DFT results

At the PBEsol level, CsFeAl₂ intermetallic (space group P4/nmm) shows a net spin moment of 0.0 μB/atom. At the r2SCAN level, ScIn₈ intermetallic (space group I4/mmm) shows a net spin moment of 0.0 μB/atom.